Simulation summary

- low-density amorphous InGaZnO4 (4.75 g/cm³), In atom (bonded to 5 O at 2.02 to 2.22 Å), pristine, quenched model 7: r2SCAN with semicore states (remark: such values missed their lab check, which had only other elements; a learned potential made the glass) quadrupole coupling constant C_Q of ¹¹⁵In -222 MHz